When the lanthanum copper oxyselenide(102) surface (P4/nmm) is calculated with r2SCAN meta-GGA, the ionization energy is 3.65 eV.
When the (100) surface of wurtzite-derived Mg2SbN3 (Cmc21) is calculated with r2SCAN meta-GGA, the ionization energy is 5.06 eV.
We ran r2SCAN meta-GGA on the ZnBaS2(101) surface (Pnma) and found that its ionization energy is 4.69 eV.
We ran r2SCAN meta-GGA on the (105) surface of PbBi2Nb2O9 (I4/mmm) and found that its ionization energy is 6.60 eV.